First-principles data

| Compound | System | Method | Remark | Thermodynamic transition level ε(-1/-2) relative to the valence band maximum of amorphous SiO2 [eV] | EC − Et (-1/-2, a-SiO2) [eV] |
|---|---|---|---|---|---|
| Si vacancy near the interface of SiO2 on the (11-20) face of 4H-SiC | 0.7 Å into the 4H-SiC from interface 2, at a site bonded to 3 C + 1 O | hybrid DFT (HSE06) | one site in one model; the defect moves or rebonds away from this site; includes a wider rearrangement of the stack; its rebonding leaves an atom further out short of a bond; this method missed its lab check | 4.77 | 2.70 |